Q: What does r2SCAN+rVV10 give for Ba1 H2 O1 S1 (No. 62)?
A: The calculated electronic band gap is 4.29 eV.